Calculated properties

When an O atom (in C4H10AlO4; bonded to H and O; accepting an H bond from O, donating an H bond to O) of the adsorbed product of the step O-AlMe(OiPr)* + O3 → O-Al(OiPr)(CH2-OOOH)* (earlier: AlMe2(OiPr) monomer binds at O-H and loses Me as CH4) on (101) surface of α-cristobalite SiO2 with a single-silanol density of 4.9 nm⁻² (θ = 0.61 nm⁻²) is calculated with PBEsol ΔSCF on r2SCAN+rVV10 geometries (remark: its lab check passed, but had no case like this; the product may have lower forms; less sure, as electrons probably drifted into a level that the hole pulls down), the O 1s core ionization energy (relative to the vacuum level of the surface with no adsorbate, calibrated using one experimental peak) is 539.26 eV and the O 1s chemical shift referenced to the substrate's own O 1s line is 1.32 eV.
We ran HSE06 ΔSCF on r2SCAN+rVV10 geometries on a surface O atom (bonded to 3 Ti, and to Hf of the adsorbate; 1.2 Å below the adsorbate-free surface's top heavy atom; one of 2 alike) beside the adsorbed product of the step HfCl3* → HfCl2* + Cl* (earlier: HfCl4 dissociates at its bond to Cl) on bare anatase TiO2(101) (coverage 0.86 per nm²) (remark: its lab check passed, but had no case like this; the product may have lower forms) and found that its O 1s core ionization energy (relative to the vacuum level of the surface with no adsorbate, calibrated using one experimental peak) is 535.94 eV and its O 1s chemical shift referenced to the substrate's own O 1s line is 0.29 eV.
When a surface O atom (bonded to 5 Mg, and to C of the adsorbate; 0.1 Å above the adsorbate-free surface's top heavy atom) beside intact adsorbed CO2 on pristine MgO(100) (θ = 0.71 nm⁻²) is calculated with PBEsol ΔSCF on r2SCAN+rVV10 geometries, the O 1s core ionization energy (relative to the vacuum level of the surface with no adsorbate, calibrated using one experimental peak) is 536.41 eV and the O 1s chemical shift referenced to the substrate's own O 1s line is 2.37 eV.
When an O atom (bonded to 1 Al at 1.84 Å and 2 Hf at 2.02 to 2.15 Å; bonded to the added Al; 4.1 Å into the monoclinic HfO2(010) from the electrode's outer plane) at Al on Hf's site (3.3 Å into the monoclinic HfO2(010) from the electrode's outer plane) in a stack of O-enriched TiN(001)/monoclinic HfO2(010)/TiN(001) heterostructure (O excess of 3.7 nm⁻²) is calculated with r2SCAN ΔSCF (remark: atoms' shifts narrowly missed their lab check; one small model of the interface; the oxide's binding energies are probably too high), the EB(O 1s) relative to EF, calibrated to one measured peak is 530.52 eV.
We ran RPBE ΔSCF on r2SCAN+rVV10 geometries on an O atom (bonded to S, and to Si of the surface; one of 2 alike) of intact adsorbed SO2 on adsorbate-free (111) surface of CoSi2 with Si/Co/Si as its top three atomic layers (θ = 0.91 nm⁻²) (remark: its lab check passed, but had no case like this) and found that its EB(O 1s) (EF = 0, calibrated to one experimental line) is 531.18 eV.
We ran PBEsol ΔSCF on r2SCAN+rVV10 geometries on an O atom (in CH2O2; bonded to C, and to Si of the surface) of reacted HCOOH (inserted into a surface Si-Si bond) on Si(100)-(2×1) with one OH and one H coadsorbed on each dimer in a non-alternating arrangement along the row (θ = 0.85 nm⁻²) (remark: other products may be lower) and found that its O 1s core ionization energy (relative to the vacuum level of the surface with no adsorbate, calibrated using one experimental peak) is 536.31 eV.
When an O atom (bonded to C and Al; one of 3 alike) of gaseous trimethoxoaluminium (Al(OMe)3) (molecule in vacuo) is calculated with HSE06 ΔSCF on r2SCAN+rVV10 geometries (remark: its lab check passed, but lacked some of these elements), the O 1s BE (vs. E_vac, one-point calibration to experiment) is 537.55 eV and the O 1s CLS relative to O coordinated to 2 H in an isolated H2O molecule is -2.35 eV.
When a surface O atom (bonded to H and Al, and to C of the adsorbate; 1.4 Å below the adsorbate-free surface's top heavy atom) beside intact adsorbed CH2 on a-Al2O3 (7.2 OH/nm²) (θ = 0.90 nm⁻²) is calculated with r2SCAN ΔSCF on r2SCAN+rVV10 geometries (remark: one small patch, and a learned potential made the glass; the surface is metastable, as it has a lower form; at best metastable, as a reacted form is lower; a bond of the surface opens), the O 1s core ionization energy (relative to the vacuum level of the surface with no adsorbate, calibrated using one experimental peak) is 538.23 eV, the O 1s chemical shift referenced to the substrate's own O 1s line is 2.20 eV, the O 1s initial-state shift vs. the substrate line is 1.53 eV and the final-state contribution to the O 1s core-level shift relative to the substrate peak is 0.67 eV.
We ran PBEsol ΔSCF on r2SCAN+rVV10 geometries on a surface O atom (bonded to 3 Hf, and to Zr of the adsorbate; 1.3 Å below the adsorbate-free surface's top heavy atom) beside reacted ZrCl4 (split into Cl3Zr (on Hf and O) and Cl (on Hf)) on hydroxylated monoclinic HfO2(-111) surface (2.3 terminal OH/nm², 2.3 bridging OH/nm²) (θ = 0.76 nm⁻²) (remark: its lab check passed, but had no case like this; other products may be lower) and found that its O 1s core ionization energy (relative to the vacuum level of the surface with no adsorbate, calibrated using one experimental peak) is 535.74 eV and its O 1s chemical shift referenced to the substrate's own O 1s line is 0.39 eV.
When a surface O atom (bonded to Zr, and to Zr of the adsorbate; accepting an H bond from O; 0.3 Å above the adsorbate-free surface's top heavy atom) beside the adsorbed product of the step O-Zr(C5H5)(NMe2)2* + H2O → O-Zr(C5H5)(NMe2)(OH)* + HNMe2 (earlier: ZrCp(NMe2)3 binds at O-H and loses NMe2 as HNMe2) on hydroxylated monoclinic ZrO2(-111) surface (4.5 bridging OH/nm²) (θ = 0.75 nm⁻²) is calculated with r2SCAN ΔSCF on r2SCAN+rVV10 geometries (remark: its lab check passed, but had no case like this; the product may have lower forms), the O 1s core ionization energy (relative to the vacuum level of the surface with no adsorbate, calibrated using one experimental peak) is 534.31 eV, the O 1s chemical shift referenced to the substrate's own O 1s line is -0.35 eV, the O 1s initial-state shift vs. the substrate line is -0.31 eV and the final-state contribution to the O 1s core-level shift relative to the substrate peak is -0.04 eV.
When a surface O atom (bonded to Ge, and to B of the adsorbate; level with the adsorbate-free surface's top heavy atom) beside the adsorbed product of the step O-H* + BCl3 → O-BCl2* + HCl on Ge(100)-(2×1), with one OH and one H on each dimer, and every OH on the same side of the row (coverage 0.78 per nm²) is calculated with r2SCAN ΔSCF on r2SCAN+rVV10 geometries (remark: its lab check passed, but had no case like this; the product may have lower forms), the O 1s core ionization energy (relative to the vacuum level of the surface with no adsorbate, calibrated using one experimental peak) is 536.39 eV.
When a surface O atom (bonded to Zn, and to Mo of the adsorbate; 0.2 Å below the adsorbate-free surface's top heavy atom) beside intact adsorbed MoF6 on a-InGaZnO4 (6.9 OH/nm²) (θ = 0.86 nm⁻²) is calculated with r2SCAN ΔSCF on r2SCAN+rVV10 geometries (remark: its lab check passed, but had no case like this; one small patch, and a learned potential made the glass; the surface is metastable, as it has a lower form; at best metastable, as a reacted form is lower; a bond of the surface opens; less sure, as electrons probably drifted into a level that the hole pulls down), the O 1s core ionization energy (relative to the vacuum level of the surface with no adsorbate, calibrated using one experimental peak) is 536.35 eV, the O 1s chemical shift referenced to the substrate's own O 1s line is 1.80 eV and the final-state contribution to the O 1s core-level shift relative to the substrate peak is 0.13 eV.
When a surface O atom (bonded to 3 Mo, and to Si of the adsorbate; 0.3 Å above the adsorbate-free surface's top heavy atom; one of 2 alike) beside reacted SiH2I2 (split into SiH2 (on O) and 2 × I (on Mo)) on (110) surface of molybdenum with a 2×1 superstructure of oxygen in threefold hollows at half-monolayer coverage (θ = 0.89 nm⁻²) is calculated with r2SCAN ΔSCF on r2SCAN+rVV10 geometries (remark: its lab check passed, but had no case like this; other products may be lower), the EB(O 1s) (EF = 0, calibrated to one experimental line) is 531.53 eV.
We ran r2SCAN ΔSCF on r2SCAN+rVV10 geometries on a surface O atom (bonded to Mo of the adsorbate; 2.7 Å above the adsorbate-free surface's top heavy atom) beside the adsorbed product of the step MoO2Cl* → MoO2* + Cl* (earlier: MoO2Cl2 dissociates at its bond to Cl) on clean wz-ZnO(10-10) surface (θ = 0.75 nm⁻²) (remark: its lab check passed, but had no case like this; the product may have lower forms) and found that its O 1s core ionization energy (relative to the vacuum level of the surface with no adsorbate, calibrated using one experimental peak) is 535.52 eV, its O 1s chemical shift referenced to the substrate's own O 1s line is 0.05 eV, its O 1s initial-state shift vs. the substrate line is 0.09 eV and its final-state contribution to the O 1s core-level shift relative to the substrate peak is -0.04 eV.
When an O atom (bonded to 2 Ti at 1.88 to 2.13 Å and 2 Zr at 2.31 to 2.68 Å; 1.8 Å into the amorphous ZrO2 from the electrode's outer plane) in a stack of amorphous ZrO2 capacitor with TiN(001) electrodes and 5.2 excess O atoms per nm² is calculated with PBEsol ΔSCF on r2SCAN geometries (remark: atoms' shifts narrowly missed their lab check; one small model of the interface; the oxide's binding energies are probably too high), the EB(O 1s) relative to EF, calibrated to one measured peak is 529.54 eV.
We ran LAK ΔSCF on r2SCAN geometries on an O atom (bonded to 3 W at 2.21 to 2.40 Å and 2 Hf at 2.29 to 2.36 Å; 1.5 Å into the monoclinic HfO2(010) from the electrode's outer plane) in a stack of W(110)/monoclinic HfO2(010)/W(110) with an excess of 5.6 O atoms nm⁻² (remark: atoms' shifts narrowly missed their lab check; one small model of the interface; the oxide's binding energies are probably too high) and found that its EB(O 1s) relative to EF, calibrated to one measured peak is 531.16 eV.